- chalcopyrite-type ZnSiP₂, -0.8% isotropic strain within the (001) plane: r2SCAN (remark: doubtful) electron effective mass 0.32 m_0; vs experiment: unstrained ZnSiP2 (I-42d): electron mass 0.4 m_e (single crystal)